DFT results

With RPA@PBEsol, we obtain for tetragonal CoNiCd₂ (space group P4/mmm, No. 123) (remark: doubtful: it includes the strain energy of another functional's geometry) a formation energy per atom of 0.19 eV per atom.

In the lab, CoPt (CuAuI type, P4/mmm) shows an ordered moment of 1.6 μB (for Co, ordered). Calculations on tetragonal CoPt (space group P4/nmm, No. 129) with LDA yield a D(E) averaged from about 0.2 eV below to about 0.2 eV above EF of 1.069 states/eV per atom, an avg. Fermi velocity vF of 3.681 10⁵ m/s, a spin polarization around the Fermi energy of -27.50 % and a maximum site-projected spin moment of 1.689 μ_B.

With WC, we obtain for L12 TiCo₃ ((110) in-plane biaxial strain of -2.4%) a calculated bandgap of 0.00 eV.

Calculations on monoclinic ordered Sn₀.₂₅Ge₀.₇₅O₂ (space group C2/m, No. 12) with HSE06 yield a calculated bandgap of 3.33 eV.

With vdW-DF2, we obtain for monoclinic Ti₂RuSi₂ (space group C2/m, No. 12) (remark: doubtful: the average over energy may be far from the value at the Fermi level itself, and can even change the other way) a D(E) averaged from about 0.4 eV below to about 0.4 eV above EF of 0.833 states/eV per atom.

With rev-vdW-DF2, we obtain for B2 RuSi a volume of 12.7 Å^3/atom.

Calculations on monoclinic ordered In₀.₂Ga₀.₄Al₀.₄N (space group Cm, No. 8) with PET-MAD-S 1.6 (machine-learned potential) yield a volume of 11.7 Å^3/atom.

Calculations on tetragonal Al₄NAs₂Sb (space group I-4, No. 82) with SevenNet-l3i5+D3(BJ) (machine-learned potential) yield a volume of 20.1 Å^3/atom.

Calculations on InB2N3 (space group P3m1) with SCAN0 yield a volume of 8.6 Å^3/atom.

As measured, unstrained MoO3 (Pnma) has a highest zone-centre phonon of 996 cm⁻¹ (298 K, b_u Mo-O stretch, infrared). With r2SCAN+rVV10, we obtain for MoO₃-II (space group P2₁/m, No. 11) ((001) in-plane biaxial strain of +1.5%) (remark: without LO-TO splitting) a top zone-centre optical mode of 1043 cm⁻¹.

With HSEsol+SOC, we obtain for Mo2CSi (space group Pmn21) a D(E) averaged from about 0.2 eV below to about 0.2 eV above EF of 0.425 states/eV per atom.

With r2SCAN+rVV10, we obtain for hexagonal NbRu₃Co₂ (space group P-6m2, No. 187) a volume of 13.3 Å^3/atom.

Calculations on tetragonal NiPdIn₂ (space group P4/mmm, No. 123) with r2SCAN yield a D(E) averaged from about 0.4 eV below to about 0.4 eV above EF of 0.406 states/eV per atom, a largest normal-mode wavenumber at the simulation cell's Brillouin-zone center of 204.6 cm⁻¹ and a mixing enthalpy with respect to Pm-3m PdIn and Pm-3m NiIn of 30.19 meV per atom.

Calculations on orthorhombic BaAl₂O₄ (space group Ama2, No. 40) ((001) in-plane biaxial strain of +2%) with r2SCAN yield a strain energy per atom of 7.075 meV per atom and an average of the two in-plane principal stresses (tension taken as positive) of 3.724 GPa.

Calculations on Rb3Br2Cl (space group Cmcm) with r2SCAN yield a static εr of 5.0.

Calculations on cubic WAgNi₄ (space group F-43m, No. 216) with r2SCAN yield a volume of 12.1 Å^3/atom.

With PET-OMat-S (machine-learned potential), we obtain for orthorhombic TiW₆Ga (space group Amm2, No. 38) a bulk modulus B0 of 231 GPa.

Calculations on monoclinic SnTe₂ (space group P2₁/c, No. 14) with r2SCAN+D3(BJ) (remark: without LO-TO splitting) yield a top zone-centre optical mode of 199 cm⁻¹.

With PBEsol+DMFT, we obtain for hexagonal WTi₃C₄ (space group P-6m2, No. 187) a calculated bandgap of 0.00 eV.

Calculations on trigonal ordered W₀.₅Mo₀.₅Al₅ (space group P312, No. 149) with r2SCAN+rVV10 yield a D(E) averaged from about 0.4 eV below to about 0.4 eV above EF of 0.167 states/eV per atom.

With TM, we obtain for trigonal ordered Cs₃TeSe₀.₅S₀.₅ (space group P3, No. 143) a formation energy per atom of -1.08 eV per atom.

With r2SCAN, we obtain for Ti2W5 (space group R-3m) a phonon contribution to the basal-plane electrical resistivity at room temperature of 12.53 μΩ cm, a c-axis resistivity due to electron-phonon scattering at room temperature of 13.63 μΩ cm, a λep of 0.366 and an electron mean free path at room temperature of 7.186 nm.

Calculations on monoclinic Nb₄VCrC₂N₄ (space group Cm, No. 8) ((100) in-plane biaxial strain of +3%) with r2SCAN+SOC yield a D(E) averaged from about 0.4 eV below to about 0.4 eV above EF of 0.384 states/eV per atom, a strain energy per atom of 37.67 meV per atom and an average of the two in-plane principal stresses (tension taken as positive) of 19.03 GPa.

With PBEsol, we obtain for Sr2Y2AgAuSe2Te4 (space group Amm2) a calculated bandgap of 0.67 eV.